binary-encounter-Bethe (BEB) theory on G0W0 levels//ωB97X-D3(BJ) predicts that gaseous MoOCl(OMe) (name: chloro(methoxo)oxomolybdenum) (remark: not checked against measurements) has a peak total electron-impact ionization cross section of 14.6 Å² and an electron energy at the peak of the ionization cross section of 80 eV.
binary-encounter-Bethe (BEB) theory on G0W0 levels//ωB97X-D3(BJ) gives gaseous B2Br4 (name: diboron tetrabromide) (remark: this method missed its lab check) a peak total electron-impact ionization cross section of 20.3 Å².
binary-encounter-Bethe (BEB) theory on G0W0 levels//ωB97X-D3(BJ) gives gaseous ZnMe(hmds) (name: (bis(trimethylsilyl)amido)(methyl)zinc) (remark: this method missed its lab check) a peak total electron-impact ionization cross section of 34.2 Å².
binary-encounter-Bethe (BEB) theory on Hartree-Fock orbitals with an ωB97M-V threshold gives gaseous ScCl2(NiPr2) (name: dichloro(diisopropylamido)scandium) (remark: not checked against measurements) a peak total electron-impact ionization cross section of 26.6 Å² and an electron energy at the peak of the ionization cross section of 75 eV.